Simulation summary

- an O vacancy near the interface of nitrided SiO2 on 4H-SiC(11-20), 4.6 Å into the amorphous SiO2 from interface 1, at a site bonded to 2 Si: HISS (remark: one site in one model; a metastable level in HSE06; the same calculation in HSE06 missed its lab check) +2/+1 trap level above the valence band edge of 4H-SiC 1.49 eV